Relaxed structures from a DFT study of Ir on C's site in C (Fd-3m)

They can include metastable forms and reference structures, such as a clean host or a free molecule. Learned potentials proposed many of the starting structures, and made any amorphous part.

A periodic cell (C215Ir, charge -1), relaxed in HSE06:
216
Lattice="0 0 10.6793 0 -10.6793 0 10.6793 0 0" pbc="T T T"
C 0.442 -10.247 0.436
C 4.008 -10.242 0.442
C 7.565 -10.237 0.443
C 2.22 -8.502 0.398
C 5.792 -8.458 0.442
C 9.336 -8.46 0.439
C 0.422 -6.699 0.405
C 4.052 -6.669 0.398
C 7.567 -6.675 0.443
C 2.249 -4.872 0.405
C 5.797 -4.891 0.436
C 9.339 -4.894 0.444
C 0.444 -3.11 0.444
C 4.011 -3.107 0.439
C 7.563 -3.112 0.443
C 2.225 -1.337 0.443
C 5.787 -1.335 0.443
C 9.342 -1.334 0.443
C 1.256 -7.707 1.192
C 3.257 -5.706 1.192
C 3.121 -9.359 1.329
C 10.211 -9.372 1.332
C 6.68 -9.35 1.333
C 4.91 -7.571 1.329
C 8.455 -7.566 1.334
C 6.679 -5.784 1.332
C 10.225 -5.781 1.336
C 1.331 -3.996 1.336
C 4.922 -3.981 1.332
C 8.447 -3.997 1.336
C 3.116 -2.225 1.334
C 6.679 -2.218 1.335
C 10.226 -2.217 1.336
C 4.9 -0.451 1.333
C 1.334 -0.449 1.332
C 8.448 -0.449 1.335
C 5.802 -10.252 2.226
C 2.228 -10.242 2.221
C 9.332 -10.246 2.223
C 0.422 -8.495 2.201
C 4.052 -8.502 2.23
C 7.567 -8.457 2.224
C 5.792 -6.678 2.221
C 9.342 -6.673 2.227
C 4.045 -4.872 2.201
C 7.562 -4.892 2.225
C 0.371 -4.82 2.241
C 2.223 -3.112 2.227
C 5.796 -3.102 2.223
C 9.308 -3.078 2.228
C 0.442 -1.333 2.225
C 4.007 -1.337 2.224
C 7.559 -1.329 2.226
Ir 2.079 -6.529 2.371
C 1.34 -9.357 3.11
C 4.929 -9.379 3.111
C 8.451 -9.348 3.116
C 6.679 -7.568 3.115
C 10.225 -7.563 3.119
C 4.907 -5.79 3.11
C 8.447 -5.781 3.119
C 3.114 -3.996 3.119
C 6.675 -4.001 3.116
C 10.175 -3.946 3.112
C 1.331 -2.218 3.119
C 4.898 -2.221 3.116
C 8.436 -2.206 3.115
C 3.118 -0.449 3.115
C 6.679 -0.45 3.114
C 10.23 -0.445 3.116
C 3.257 -7.707 3.193
C 1.02 -5.47 3.43
C 0.446 -10.235 4.004
C 4.014 -10.247 4.008
C 7.565 -10.236 4.007
C 2.249 -8.495 4.028
C 5.797 -8.463 4.008
C 9.339 -8.455 4.005
C 4.045 -6.699 4.028
C 7.562 -6.675 4.007
C 5.786 -4.895 4.004
C 9.319 -4.883 4.016
C 0.433 -3.089 4.016
C 4.005 -3.11 4.005
C 7.557 -3.108 4.008
C 2.225 -1.333 4.007
C 5.786 -1.335 4.007
C 9.338 -1.327 4.008
C 0.371 -6.659 4.079
C 2.209 -4.82 4.079
C 3.118 -9.372 4.918
C 6.679 -9.348 4.898
C 10.235 -9.343 4.895
C 1.331 -7.563 4.904
C 4.922 -7.568 4.918
C 8.447 -7.564 4.903
C 3.114 -5.781 4.904
C 6.675 -5.784 4.899
C 4.893 -4.005 4.895
C 8.442 -3.998 4.901
C 3.114 -2.217 4.903
C 6.671 -2.223 4.897
C 10.228 -2.212 4.901
C 1.334 -0.445 4.899
C 4.898 -0.449 4.898
C 8.453 -0.441 4.897
C 10.175 -5.787 4.954
C 1.338 -3.946 4.954
C 2.227 -10.246 5.797
C 5.786 -10.236 5.786
C 9.344 -10.232 5.785
C 0.444 -8.455 5.79
C 4.011 -8.46 5.793
C 7.563 -8.457 5.788
C 2.223 -6.673 5.787
C 5.796 -6.677 5.797
C 9.308 -6.671 5.821
C 0.433 -4.883 5.81
C 4.005 -4.894 5.79
C 7.557 -4.891 5.791
C 2.221 -3.078 5.821
C 5.782 -3.114 5.786
C 9.34 -3.11 5.789
C 0.441 -1.327 5.791
C 4.007 -1.334 5.788
C 7.563 -1.333 5.786
C 1.334 -9.348 6.678
C 4.898 -9.348 6.678
C 8.454 -9.344 6.675
C 3.116 -7.566 6.674
C 6.679 -7.565 6.681
C 10.226 -7.564 6.682
C 1.331 -5.781 6.682
C 4.898 -5.783 6.678
C 8.436 -5.784 6.693
C 3.114 -3.997 6.682
C 6.671 -4.003 6.676
C 10.228 -3.998 6.687
C 1.334 -2.206 6.693
C 4.894 -2.225 6.675
C 8.452 -2.222 6.677
C 3.115 -0.449 6.681
C 6.675 -0.445 6.676
C 10.232 -0.441 6.676
C 0.443 -10.236 7.564
C 4.007 -10.237 7.564
C 7.565 -10.235 7.565
C 2.225 -8.457 7.563
C 5.787 -8.457 7.564
C 9.342 -8.457 7.566
C 0.442 -6.675 7.567
C 4.007 -6.675 7.563
C 7.559 -6.673 7.57
C 2.225 -4.892 7.567
C 5.786 -4.893 7.564
C 9.338 -4.891 7.572
C 0.441 -3.108 7.572
C 4.007 -3.112 7.566
C 7.563 -3.113 7.566
C 2.224 -1.329 7.57
C 5.785 -1.335 7.565
C 9.343 -1.333 7.566
C 3.117 -9.35 8.449
C 4.9 -7.566 8.449
C 6.679 -5.785 8.45
C 1.335 -0.45 8.45
C 6.675 -9.346 8.454
C 10.231 -9.348 8.45
C 1.334 -7.568 8.45
C 8.448 -7.565 8.45
C 3.118 -5.784 8.45
C 10.23 -5.784 8.454
C 1.334 -4.001 8.454
C 4.898 -4.002 8.45
C 8.453 -4.003 8.458
C 3.115 -2.218 8.45
C 6.675 -2.224 8.454
C 10.232 -2.223 8.458
C 4.896 -0.445 8.454
C 8.453 -0.445 8.454
C 2.224 -10.252 9.327
C 5.786 -10.236 9.343
C 9.343 -10.236 9.343
C 0.442 -8.463 9.332
C 4.008 -8.458 9.337
C 7.565 -8.457 9.342
C 2.228 -6.678 9.337
C 5.802 -6.673 9.327
C 9.332 -6.677 9.333
C 0.446 -4.895 9.343
C 4.014 -4.891 9.332
C 7.565 -4.893 9.343
C 2.227 -3.102 9.333
C 5.786 -3.114 9.343
C 9.344 -3.114 9.347
C 0.443 -1.335 9.343
C 4.007 -1.335 9.342
C 7.565 -1.335 9.344
C 1.339 -9.379 10.2
C 4.897 -9.347 10.232
C 8.451 -9.348 10.231
C 3.121 -7.571 10.22
C 6.68 -7.566 10.229
C 10.211 -7.568 10.207
C 1.34 -5.79 10.222
C 4.929 -5.789 10.2
C 8.451 -5.783 10.231
C 3.118 -3.981 10.207
C 6.679 -4.002 10.231
C 10.235 -4.005 10.236
C 1.334 -2.222 10.231
C 4.898 -2.222 10.231
C 8.454 -2.225 10.235
C 3.117 -0.451 10.229
C 6.675 -0.445 10.233
C 10.231 -0.449 10.231

A periodic cell (C215Ir, net moment 1 μB), relaxed in HSE06:
216
Lattice="0 0 10.6793 0 -10.6793 0 10.6793 0 0" pbc="T T T"
C 1.982 -4.652 0.202
C 4.163 -6.833 0.326
C 0.441 -10.236 0.444
C 4.008 -10.239 0.444
C 7.571 -10.241 0.445
C 2.228 -8.469 0.448
C 5.822 -8.492 0.445
C 9.342 -8.458 0.445
C 0.433 -6.672 0.444
C 7.57 -6.678 0.444
C 5.799 -4.898 0.448
C 9.338 -4.891 0.441
C 0.394 -3.064 0.441
C 4.002 -3.102 0.444
C 7.566 -3.11 0.444
C 2.221 -1.328 0.441
C 5.789 -1.332 0.445
C 9.331 -1.322 0.444
C 3.117 -9.353 1.338
C 6.693 -9.363 1.334
C 10.22 -9.359 1.337
C 4.944 -7.613 1.326
C 8.456 -7.568 1.336
C 6.683 -5.787 1.338
C 10.228 -5.784 1.334
Ir 3.042 -5.711 1.262
C 8.453 -4.002 1.335
C 1.271 -3.94 1.315
C 3.114 -2.218 1.334
C 6.689 -2.21 1.337
C 10.208 -2.198 1.331
C 1.332 -0.444 1.335
C 4.898 -0.446 1.336
C 8.452 -0.443 1.335
C 1.3 -7.609 1.355
C 4.939 -3.97 1.355
C 2.224 -10.239 2.228
C 5.79 -10.24 2.227
C 9.338 -10.241 2.226
C 0.415 -8.486 2.23
C 4.008 -8.47 2.228
C 7.57 -8.46 2.227
C 5.8 -6.678 2.228
C 9.342 -6.677 2.227
C 0.433 -4.894 2.222
C 7.57 -4.893 2.228
C 2.224 -3.102 2.222
C 5.816 -3.085 2.23
C 9.339 -3.109 2.225
C 0.439 -1.33 2.225
C 4.007 -1.332 2.227
C 7.571 -1.328 2.226
C 2.106 -6.833 2.383
C 4.163 -4.776 2.383
C 1.33 -9.359 3.124
C 4.898 -9.351 3.118
C 8.454 -9.348 3.118
C 6.682 -7.568 3.118
C 10.223 -7.572 3.122
C 8.456 -5.785 3.118
C 6.69 -4 3.124
C 10.23 -4.004 3.116
C 1.334 -2.221 3.116
C 4.902 -2.213 3.122
C 8.455 -2.222 3.117
C 3.115 -0.446 3.118
C 6.678 -0.445 3.118
C 10.231 -0.446 3.117
C 3.106 -7.613 3.164
C 1.3 -5.805 3.16
C 4.944 -5.775 3.164
C 3.135 -3.97 3.16
C 0.441 -10.241 4.009
C 4.007 -10.24 4.01
C 7.565 -10.235 4.007
C 2.225 -8.492 4.042
C 5.786 -8.456 4.007
C 9.34 -8.459 4.01
C 0.415 -6.68 4.037
C 4.008 -6.678 4.02
C 7.57 -6.676 4.01
C 2.228 -4.898 4.019
C 5.822 -4.895 4.042
C 9.342 -4.894 4.009
C 0.446 -3.115 4.004
C 4.01 -3.085 4.037
C 7.571 -3.111 4.009
C 2.224 -1.332 4.009
C 5.789 -1.33 4.01
C 9.345 -1.335 4.006
C 3.114 -9.363 4.913
C 6.676 -9.346 4.896
C 10.233 -9.347 4.897
C 1.33 -7.574 4.91
C 4.898 -7.568 4.902
C 8.454 -7.567 4.898
C 3.117 -5.787 4.903
C 6.693 -5.784 4.913
C 10.22 -5.787 4.909
C 1.335 -4.004 4.898
C 4.904 -4 4.91
C 8.456 -4.003 4.897
C 3.117 -2.21 4.909
C 6.677 -2.223 4.897
C 10.234 -2.224 4.893
C 1.333 -0.447 4.897
C 4.898 -0.445 4.898
C 8.455 -0.445 4.896
C 2.225 -10.241 5.792
C 5.787 -10.235 5.785
C 9.343 -10.235 5.785
C 0.441 -8.459 5.791
C 4.007 -8.46 5.79
C 7.565 -8.456 5.785
C 2.224 -6.678 5.79
C 5.79 -6.676 5.79
C 9.338 -6.675 5.791
C 0.441 -4.894 5.786
C 4.008 -4.893 5.79
C 7.571 -4.895 5.792
C 2.224 -3.11 5.786
C 5.789 -3.111 5.791
C 9.344 -3.113 5.782
C 0.443 -1.334 5.782
C 4.006 -1.328 5.791
C 7.565 -1.334 5.786
C 1.333 -9.347 6.676
C 4.898 -9.348 6.674
C 8.455 -9.346 6.675
C 3.115 -7.568 6.676
C 6.678 -7.567 6.674
C 10.231 -7.567 6.675
C 1.332 -5.785 6.673
C 4.898 -5.785 6.676
C 8.452 -5.784 6.672
C 3.115 -4.002 6.673
C 6.677 -4.003 6.676
C 10.229 -4.001 6.669
C 1.332 -2.219 6.669
C 4.897 -2.222 6.675
C 8.454 -2.223 6.674
C 3.114 -0.443 6.672
C 6.676 -0.445 6.675
C 10.233 -0.444 6.674
C 0.443 -10.232 7.564
C 4.006 -10.241 7.558
C 7.565 -10.235 7.564
C 2.224 -8.458 7.562
C 5.789 -8.459 7.56
C 9.345 -8.455 7.565
C 0.439 -6.674 7.559
C 4.007 -6.677 7.562
C 7.571 -6.675 7.558
C 2.221 -4.891 7.558
C 5.789 -4.894 7.562
C 9.331 -4.894 7.551
C 0.438 -3.108 7.553
C 4.005 -3.109 7.559
C 7.562 -3.113 7.564
C 2.224 -1.322 7.551
C 5.785 -1.335 7.565
C 9.342 -1.333 7.562
C 3.117 -9.359 8.44
C 4.902 -7.572 8.443
C 3.114 -5.784 8.448
C 6.689 -5.787 8.44
C 10.208 -5.781 8.428
C 1.323 -3.993 8.432
C 8.449 -4.001 8.449
C 3.111 -2.198 8.428
C 10.23 -2.22 8.45
C 1.332 -0.44 8.449
C 6.677 -9.347 8.453
C 10.234 -9.343 8.454
C 1.334 -7.565 8.45
C 8.455 -7.567 8.452
C 4.896 -4.004 8.45
C 6.673 -2.224 8.454
C 4.897 -0.446 8.452
C 8.454 -0.444 8.453
C 2.224 -10.236 9.34
C 5.789 -10.241 9.341
C 9.344 -10.232 9.343
C 0.446 -8.453 9.345
C 4.01 -8.486 9.315
C 7.571 -8.459 9.341
C 2.224 -6.672 9.332
C 5.816 -6.68 9.315
C 9.339 -6.674 9.338
C 0.394 -4.89 9.293
C 4.002 -4.894 9.332
C 7.566 -4.894 9.34
C 2.221 -3.064 9.293
C 5.784 -3.115 9.345
C 9.333 -3.108 9.337
C 0.438 -1.323 9.337
C 4.005 -1.33 9.338
C 7.562 -1.334 9.343
C 4.904 -9.359 10.229
C 1.335 -9.347 10.234
C 8.456 -9.347 10.232
C 3.135 -7.609 10.199
C 6.69 -7.574 10.229
C 10.23 -7.565 10.233
C 1.271 -5.764 10.17
C 4.939 -5.805 10.199
C 8.453 -5.785 10.232
C 6.678 -4.004 10.234
C 10.211 -3.993 10.223
C 3.094 -3.94 10.17
C 1.323 -2.202 10.223
C 4.896 -2.221 10.233
C 8.449 -2.219 10.231
C 3.115 -0.444 10.232
C 6.677 -0.447 10.232
C 10.229 -0.44 10.231

A periodic cell (C215Ir, charge +1), relaxed in HSE06:
216
Lattice="0 0 10.6793 0 -10.6793 0 10.6793 0 0" pbc="T T T"
C 4.169 -6.839 0.281
C 2.061 -4.73 0.281
C 0.44 -10.238 0.444
C 4.008 -10.24 0.442
C 7.572 -10.242 0.444
C 2.226 -8.471 0.446
C 5.821 -8.491 0.438
C 9.341 -8.459 0.444
C 0.428 -6.674 0.446
C 7.57 -6.678 0.442
C 5.801 -4.896 0.446
C 9.339 -4.892 0.442
C 0.409 -3.079 0.438
C 4.004 -3.098 0.446
C 7.568 -3.11 0.444
C 2.222 -1.329 0.442
C 5.79 -1.331 0.444
C 9.337 -1.327 0.444
C 3.115 -9.354 1.335
C 6.692 -9.361 1.333
C 10.217 -9.361 1.336
C 1.287 -7.613 1.348
C 4.943 -7.613 1.322
C 8.455 -7.568 1.335
Ir 3.115 -5.785 1.335
C 6.684 -5.785 1.335
C 10.225 -5.785 1.335
C 1.287 -3.957 1.322
C 4.943 -3.957 1.348
C 8.455 -4.002 1.335
C 3.115 -2.215 1.335
C 6.692 -2.208 1.336
C 10.217 -2.208 1.333
C 1.332 -0.445 1.335
C 4.898 -0.445 1.335
C 8.455 -0.445 1.335
C 2.222 -10.24 2.228
C 5.79 -10.238 2.225
C 9.337 -10.242 2.226
C 0.409 -8.491 2.232
C 4.004 -8.471 2.224
C 7.568 -8.459 2.225
C 5.801 -6.674 2.224
C 9.339 -6.678 2.228
C 0.428 -4.896 2.224
C 7.57 -4.892 2.228
C 2.226 -3.098 2.224
C 5.821 -3.079 2.232
C 9.341 -3.11 2.225
C 0.44 -1.331 2.225
C 4.008 -1.329 2.228
C 7.572 -1.327 2.226
C 2.061 -6.839 2.389
C 4.169 -4.73 2.389
C 1.326 -9.361 3.123
C 4.897 -9.35 3.117
C 8.452 -9.348 3.118
C 6.68 -7.567 3.117
C 10.218 -7.573 3.123
C 8.455 -5.785 3.118
C 6.691 -3.996 3.123
C 10.229 -4.003 3.117
C 1.333 -2.22 3.117
C 4.903 -2.208 3.123
C 8.457 -2.221 3.118
C 3.115 -0.445 3.118
C 6.678 -0.443 3.118
C 10.231 -0.447 3.118
C 3.102 -7.613 3.163
C 1.287 -5.798 3.163
C 4.943 -5.772 3.163
C 3.128 -3.957 3.163
C 0.439 -10.242 4.01
C 4.005 -10.238 4.01
C 7.564 -10.234 4.007
C 2.218 -8.491 4.041
C 5.785 -8.455 4.005
C 9.337 -8.46 4.01
C 0.409 -6.682 4.041
C 4.004 -6.674 4.021
C 7.568 -6.675 4.01
C 2.226 -4.896 4.021
C 5.821 -4.888 4.041
C 9.341 -4.894 4.01
C 0.445 -3.115 4.005
C 4.012 -3.079 4.041
C 7.572 -3.109 4.01
C 2.224 -1.331 4.01
C 5.79 -1.327 4.01
C 9.345 -1.335 4.007
C 3.113 -9.361 4.912
C 6.675 -9.345 4.895
C 10.231 -9.348 4.898
C 1.326 -7.573 4.911
C 4.897 -7.567 4.9
C 8.452 -7.567 4.898
C 3.115 -5.785 4.904
C 6.692 -5.783 4.912
C 10.217 -5.786 4.912
C 1.333 -4.003 4.9
C 4.903 -3.996 4.911
C 8.457 -4.002 4.898
C 3.116 -2.208 4.912
C 6.678 -2.222 4.898
C 10.234 -2.224 4.895
C 1.332 -0.447 4.898
C 4.898 -0.443 4.898
C 8.455 -0.445 4.896
C 2.224 -10.242 5.792
C 5.787 -10.234 5.784
C 9.343 -10.236 5.786
C 0.439 -8.46 5.792
C 4.005 -8.459 5.788
C 7.564 -8.456 5.784
C 2.222 -6.678 5.79
C 5.79 -6.675 5.788
C 9.337 -6.676 5.792
C 0.44 -4.894 5.788
C 4.008 -4.892 5.79
C 7.572 -4.894 5.792
C 2.224 -3.11 5.788
C 5.79 -3.109 5.792
C 9.345 -3.113 5.784
C 0.443 -1.335 5.784
C 4.006 -1.327 5.792
C 7.566 -1.334 5.786
C 1.332 -9.348 6.677
C 4.898 -9.348 6.672
C 8.455 -9.346 6.675
C 3.115 -7.568 6.675
C 6.678 -7.567 6.672
C 10.231 -7.567 6.677
C 1.332 -5.785 6.675
C 4.898 -5.785 6.675
C 8.455 -5.785 6.675
C 3.115 -4.002 6.675
C 6.678 -4.002 6.677
C 10.231 -4.002 6.672
C 1.332 -2.221 6.672
C 4.898 -2.221 6.677
C 8.455 -2.223 6.675
C 3.115 -0.445 6.675
C 6.676 -0.445 6.675
C 10.233 -0.445 6.675
C 0.443 -10.234 7.565
C 4.006 -10.242 7.557
C 7.566 -10.236 7.563
C 2.224 -8.459 7.561
C 5.79 -8.46 7.557
C 9.345 -8.456 7.565
C 0.44 -6.675 7.561
C 4.008 -6.678 7.559
C 7.572 -6.676 7.557
C 2.222 -4.892 7.559
C 5.79 -4.894 7.561
C 9.337 -4.894 7.557
C 0.439 -3.109 7.557
C 4.005 -3.11 7.561
C 7.564 -3.113 7.565
C 2.224 -1.327 7.557
C 5.787 -1.335 7.565
C 9.343 -1.334 7.563
C 3.116 -9.361 8.437
C 1.333 -7.567 8.449
C 4.903 -7.573 8.438
C 3.115 -5.785 8.445
C 6.692 -5.786 8.437
C 10.217 -5.783 8.437
C 1.326 -3.996 8.438
C 4.897 -4.003 8.449
C 3.113 -2.208 8.437
C 6.678 -9.348 8.451
C 10.234 -9.345 8.454
C 8.457 -7.567 8.451
C 8.452 -4.002 8.451
C 6.675 -2.224 8.454
C 10.231 -2.222 8.451
C 1.332 -0.443 8.451
C 4.898 -0.447 8.451
C 8.455 -0.445 8.453
C 2.224 -10.238 9.34
C 5.79 -10.242 9.339
C 9.345 -10.234 9.343
C 0.445 -8.455 9.344
C 4.012 -8.491 9.308
C 7.572 -8.46 9.339
C 2.226 -6.674 9.328
C 5.821 -6.682 9.308
C 9.341 -6.675 9.34
C 0.409 -4.888 9.308
C 4.004 -4.896 9.328
C 7.568 -4.894 9.34
C 2.218 -3.079 9.308
C 5.785 -3.115 9.344
C 9.337 -3.109 9.339
C 0.439 -1.327 9.339
C 4.005 -1.331 9.34
C 7.564 -1.335 9.343
C 4.903 -9.361 10.226
C 1.333 -9.35 10.232
C 8.457 -9.348 10.231
C 3.128 -7.613 10.186
C 6.691 -7.573 10.226
C 10.229 -7.567 10.232
C 1.287 -5.772 10.186
C 4.943 -5.798 10.186
C 8.455 -5.785 10.231
C 3.102 -3.957 10.186
C 6.68 -4.003 10.232
C 10.218 -3.996 10.226
C 1.326 -2.208 10.226
C 4.897 -2.22 10.232
C 8.452 -2.221 10.231
C 3.115 -0.445 10.231
C 6.678 -0.447 10.231
C 10.231 -0.443 10.231

A periodic cell (C215Ir, charge +1), relaxed in HSE06:
216
Lattice="0 0 10.6793 0 -10.6793 0 10.6793 0 0" pbc="T T T"
C 4.168 -6.838 0.279
C 2.06 -4.73 0.279
C 0.44 -10.237 0.442
C 4.007 -10.239 0.44
C 7.571 -10.241 0.442
C 2.225 -8.47 0.444
C 5.82 -8.49 0.436
C 9.34 -8.459 0.442
C 0.428 -6.673 0.444
C 7.57 -6.677 0.44
C 5.801 -4.895 0.444
C 9.338 -4.891 0.44
C 0.408 -3.078 0.436
C 4.003 -3.098 0.444
C 7.568 -3.109 0.442
C 2.221 -1.329 0.44
C 5.789 -1.33 0.442
C 9.336 -1.327 0.442
C 3.114 -9.354 1.333
C 6.691 -9.361 1.331
C 10.217 -9.361 1.334
C 1.286 -7.612 1.346
C 4.942 -7.612 1.32
C 8.454 -7.567 1.333
Ir 3.114 -5.784 1.333
C 6.684 -5.784 1.333
C 10.224 -5.784 1.333
C 1.286 -3.956 1.32
C 4.942 -3.956 1.346
C 8.454 -4.001 1.333
C 3.114 -2.214 1.333
C 6.691 -2.207 1.334
C 10.217 -2.207 1.331
C 1.331 -0.444 1.333
C 4.897 -0.444 1.333
C 8.454 -0.444 1.333
C 2.221 -10.239 2.226
C 5.789 -10.237 2.223
C 9.336 -10.241 2.224
C 0.408 -8.49 2.23
C 4.003 -8.47 2.222
C 7.568 -8.459 2.223
C 5.801 -6.673 2.222
C 9.338 -6.677 2.226
C 0.428 -4.895 2.222
C 7.57 -4.891 2.226
C 2.225 -3.098 2.222
C 5.82 -3.078 2.23
C 9.34 -3.109 2.223
C 0.44 -1.33 2.223
C 4.007 -1.329 2.226
C 7.571 -1.327 2.224
C 2.06 -6.838 2.387
C 4.168 -4.73 2.387
C 1.326 -9.36 3.122
C 4.896 -9.349 3.115
C 8.452 -9.348 3.116
C 6.679 -7.566 3.115
C 10.217 -7.573 3.122
C 8.454 -5.784 3.116
C 6.69 -3.995 3.122
C 10.228 -4.002 3.115
C 1.332 -2.219 3.115
C 4.903 -2.208 3.122
C 8.456 -2.22 3.116
C 3.114 -0.444 3.116
C 6.678 -0.442 3.116
C 10.23 -0.446 3.116
C 3.101 -7.612 3.161
C 1.286 -5.797 3.161
C 4.942 -5.771 3.161
C 3.127 -3.956 3.161
C 0.439 -10.241 4.008
C 4.005 -10.237 4.008
C 7.564 -10.234 4.005
C 2.217 -8.49 4.039
C 5.784 -8.454 4.003
C 9.336 -8.459 4.008
C 0.408 -6.681 4.039
C 4.003 -6.673 4.019
C 7.568 -6.674 4.008
C 2.225 -4.895 4.019
C 5.82 -4.887 4.039
C 9.34 -4.893 4.008
C 0.444 -3.114 4.003
C 4.011 -3.078 4.039
C 7.571 -3.109 4.008
C 2.224 -1.33 4.008
C 5.79 -1.327 4.008
C 9.344 -1.334 4.005
C 3.113 -9.361 4.91
C 6.675 -9.344 4.893
C 10.23 -9.347 4.896
C 1.326 -7.573 4.909
C 4.896 -7.566 4.898
C 8.452 -7.567 4.897
C 3.114 -5.784 4.903
C 6.691 -5.782 4.91
C 10.217 -5.785 4.91
C 1.332 -4.002 4.898
C 4.903 -3.995 4.909
C 8.456 -4.001 4.897
C 3.116 -2.207 4.91
C 6.677 -2.221 4.896
C 10.233 -2.224 4.893
C 1.331 -0.446 4.897
C 4.897 -0.442 4.897
C 8.454 -0.444 4.894
C 2.223 -10.241 5.79
C 5.786 -10.234 5.783
C 9.342 -10.235 5.784
C 0.439 -8.459 5.79
C 4.005 -8.459 5.786
C 7.564 -8.456 5.783
C 2.221 -6.677 5.788
C 5.789 -6.674 5.786
C 9.336 -6.675 5.79
C 0.44 -4.893 5.786
C 4.007 -4.891 5.788
C 7.571 -4.893 5.79
C 2.224 -3.109 5.786
C 5.79 -3.109 5.79
C 9.344 -3.112 5.783
C 0.443 -1.334 5.783
C 4.005 -1.327 5.79
C 7.565 -1.333 5.784
C 1.331 -9.348 6.675
C 4.897 -9.348 6.671
C 8.454 -9.345 6.673
C 3.114 -7.567 6.673
C 6.678 -7.567 6.671
C 10.23 -7.567 6.675
C 1.331 -5.784 6.673
C 4.897 -5.784 6.673
C 8.454 -5.784 6.673
C 3.114 -4.001 6.673
C 6.678 -4.001 6.675
C 10.23 -4.001 6.671
C 1.331 -2.22 6.671
C 4.897 -2.22 6.675
C 8.454 -2.223 6.673
C 3.114 -0.444 6.673
C 6.675 -0.444 6.673
C 10.232 -0.444 6.673
C 0.443 -10.234 7.563
C 4.005 -10.241 7.555
C 7.565 -10.235 7.561
C 2.224 -8.459 7.559
C 5.79 -8.459 7.555
C 9.344 -8.456 7.563
C 0.439 -6.674 7.559
C 4.007 -6.677 7.557
C 7.571 -6.675 7.555
C 2.221 -4.891 7.557
C 5.789 -4.893 7.559
C 9.336 -4.893 7.555
C 0.439 -3.108 7.555
C 4.005 -3.109 7.559
C 7.564 -3.112 7.563
C 2.223 -1.327 7.555
C 5.786 -1.334 7.563
C 9.342 -1.333 7.561
C 3.116 -9.361 8.436
C 6.677 -9.347 8.449
C 1.332 -7.566 8.447
C 4.903 -7.573 8.436
C 8.456 -7.567 8.449
C 3.114 -5.784 8.443
C 6.691 -5.785 8.436
C 10.217 -5.782 8.436
C 1.326 -3.995 8.436
C 4.896 -4.002 8.447
C 8.452 -4.001 8.449
C 3.113 -2.207 8.436
C 10.23 -2.221 8.449
C 1.331 -0.442 8.449
C 4.897 -0.446 8.449
C 10.233 -9.344 8.452
C 6.675 -2.224 8.452
C 8.454 -0.444 8.451
C 2.224 -10.237 9.338
C 5.79 -10.241 9.337
C 9.344 -10.234 9.341
C 0.444 -8.454 9.342
C 4.011 -8.49 9.306
C 7.571 -8.459 9.337
C 2.225 -6.673 9.326
C 5.82 -6.681 9.306
C 9.34 -6.674 9.338
C 0.408 -4.887 9.306
C 4.003 -4.895 9.326
C 7.568 -4.893 9.338
C 2.217 -3.078 9.306
C 5.784 -3.114 9.342
C 9.336 -3.108 9.337
C 0.439 -1.327 9.337
C 4.005 -1.33 9.338
C 7.564 -1.334 9.341
C 4.903 -9.36 10.224
C 1.332 -9.349 10.23
C 8.456 -9.348 10.23
C 3.127 -7.612 10.184
C 6.69 -7.573 10.224
C 10.228 -7.566 10.23
C 1.286 -5.771 10.184
C 4.942 -5.797 10.184
C 8.454 -5.784 10.229
C 3.101 -3.956 10.184
C 6.679 -4.002 10.23
C 10.217 -3.995 10.224
C 1.326 -2.208 10.224
C 4.896 -2.219 10.23
C 8.452 -2.22 10.23
C 3.114 -0.444 10.229
C 6.678 -0.446 10.23
C 10.23 -0.442 10.23
